Calculated properties

Ir8Ga (space group I4/mmm) by HSE (remark: doubtful: it includes the strain energy of another functional's geometry) → E_form 0.0 eV per atom
Y2Pt5P2 (space group P4/mmm) by PET-OMat-S (machine-learned potential) (remark: without LO-TO splitting) → maximum zone-center phonon frequency (no LO-TO splitting) 413 cm-1
CuMo8 (space group I4/mmm), on the lattice of TiMo8 by PET-OMat-S (machine-learned potential) → elastic tensor component C44 39.15 GPa, Hill-averaged Poisson ratio 0.381, longitudinal sound speed in the polycrystalline material 5.248 km s⁻¹, polycrystalline shear wave velocity 2.300 km s⁻¹, θD from the mean sound velocity 308.2 K
RuCoCu2Al6 (space group P3m1) by WC (remark: doubtful: it includes the strain energy of another functional's geometry) → E_form -0.4 eV per atom